First-principles data

r2SCAN gives the Mössbauer signal from 99Ru nuclei in NbRu₂Pt (P4/mmm, #123) a Ru Mössbauer isomer shift with respect to ruthenium metal of -0.10 mm/s, a signed quadrupole coupling constant (QCC) of Ru of -0.11 mm/s, an EFG Vzz (Ru) of -1.36 ×10²¹ V/m² and an EFG asymmetry (Ru) of 0.79.
r2SCAN gives Ca₂AgSbS₄ (Fmm2, #42) an effective mass of electrons along the crystallographic a axis of 0.32 mₑ, an electron effective mass along c of 0.35 mₑ and an electron effective mass along b of 5.0 mₑ.
r2SCAN predicts that Ta2NiP (P21/m) has an ε′(633 nm) of 5.7 and an ε2 at 633 nm of 23.
r2SCAN shifted to the HSE06 gap predicts that Cu₂MnSiSe₄ (Pmn2₁, #31) has an index of refraction along a at a wavelength of 589 nm of 2.95, a real part of the refractive index for E ∥ b at 589 nm of 3.01 and a refractive index for 589 nm light polarised parallel to the c-axis of 3.03.
r2SCAN gives CaPdBi (Pnma, #62) a ⟨q_Bader⟩(Ca) of 1.40 e, a ⟨q_Bader⟩(Pd) of -0.87 e and a ⟨q_Bader⟩(Bi) of -0.53 e.
r2SCAN predicts that BaCaAuSi3 (Fmmm) has a rigidity modulus of 44.1 GPa, a modulus of elasticity of 109 GPa, a Poisson ratio of 0.24, a theoretical density of 5.29 g/cm^3, a bulk modulus of 66.4 GPa and a universal elastic anisotropy (AU) of 0.99.
r2SCAN+rVV10 predicts that K₃Ac₂ScS₆ (C2/m, #12) has an E_form of -2.10 eV/atom.
r2SCAN+rVV10 gives Li₂SrSnSe₄ (I-42m, #121) an effective mass of conduction electrons within the a–b plane of 0.59 mₑ and an electron effective mass along c of 0.52 mₑ.
r2SCAN gives La2GaSbO7 (Imma) a V/N of 13.3 Å³/atom.
r2SCAN gives TiCrAs (P-62m, #189) a magnetization M of 0.70 μB/atom.
r2SCAN gives LiAlSi₂O₆·H₂O (P1, #1) a bulk/shear modulus ratio of 1.55, a longitudinal sound velocity of 6.81 km/s, a sound velocity vT (shear mode) of 4.01 km/s, a Debye velocity of 4.44 km/s, a θD of 589 K and a minimum lattice thermal conductivity κ_min of 1.6 W m⁻¹ K⁻¹.
r2SCAN predicts that the Mössbauer signal from 193Ir nuclei in Fe₃IrP₂ (Pmc2₁, #26) has an Ir Mössbauer isomer shift with respect to iridium metal of -1.08 mm/s.
r2SCAN predicts that Cu₆AuZn₁₂ (R-3, #148) has an imaginary dielectric function ε2 (interband only) at 3 eV of 10 and an imaginary dielectric function ε2 (interband only) at 5 eV of 5.5.
r2SCAN predicts that Mg₂NiGe (P6₃/mmc, #194) has a magnitude of CQ(Ni) of 16.3 MHz, a highest nuclear quadrupole resonance frequency of nickel of 8.15 MHz, an EFG Vzz (Ge) of 15.9 ×10²¹ V/m², an EFG asymmetry (Ge) of 0.00, a magnitude of CQ(Ge) of 75.3 MHz and a highest nuclear quadrupole resonance frequency of germanium of 12.6 MHz.
r2SCAN predicts that BaZr5N7 (Cmcm) has a Ba 5p PDOS per atom integrated over occupied states of 5.9, a Ba 5p-band center vs. EF (occupied states) of -12.93 eV, a Zr 4d PDOS per atom integrated over occupied states of 2.1, a Zr 4d-band center vs. EF (occupied states) of -4.48 eV, a N 2p PDOS per atom integrated over occupied states of 4.2 and a N 2p-band center vs. EF (occupied states) of -4.09 eV.
r2SCAN gives La₂Pt₅Zn₃ (Ibam, #72) a mean imaginary dielectric constant ε₂ due to interband transitions at wavelengths of 800 to 2500 nm of 41.
r2SCAN+rVV10 shifted to the HSE06 gap predicts that BaAl₂Br₈ (P2/c, #13) has a direct-transition absorption onset at α = 1 × 10⁴ cm⁻¹ of 5.74 eV, a calculated blueshift of the absorption onset from the bandgap of 0.28 eV, a direct-transition absorption onset at α = 10 × 10⁴ cm⁻¹ of 6.32 eV, a direct absorption coefficient at 589 nm of 0.00 per μm and an ideal PCE at 0.5 μm absorber thickness (direct transitions only) of 0.0 %.
r2SCAN predicts that Zr₃Ni₈Cu (R3m, #160) has a V/N of 13.1 Å³/atom.
r2SCAN predicts that ZrRhGa (P-62m) has a V/N of 16.9 Å³/atom.
r2SCAN predicts that TiRu3P2 (Pmc21) has a partial DOS of Ti 3d states at EF per eV and Ti atom of 0.31, a partial DOS of Ru 4d states at EF per eV and Ru atom of 0.38 and a partial DOS of P 3p states at EF per eV and P atom of 0.047.
r2SCAN gives YCrFe₁₁ (Imm2, #44) a partial DOS of Y 4d states at EF per eV and Y atom of 0.29, a partial DOS of Cr 3d states at EF per eV and Cr atom of 0.39 and a partial DOS of Fe 3d states at EF per eV and Fe atom of 0.36.
r2SCAN with spin–orbit coupling gives PtSnSe4 (P2/m) a valence-band spin splitting of 0.00 meV, a valence-band linear Rashba/Dresselhaus spin-splitting coefficient of 0.00 eV Å, a SOC-induced conduction-band spin splitting of 0.00 meV and a coefficient α of the linear-in-k spin splitting in the conduction band of 0.00 eV Å.
r2SCAN+rVV10 gives Sr6SbP3 (P21/m) an energy above the ground-state hull of 2 meV/atom, an E_coh of 3.78 eV/atom, a theoretical density of 3.62 g/cm^3 and a formation energy E_f calculated with spin–orbit coupling (SOC) of -1.272 eV/atom.
r2SCAN gives LiGdSe₂ (R-3m, #166) an average gadolinium spin moment with its induced spin polarisation included of 7 μB.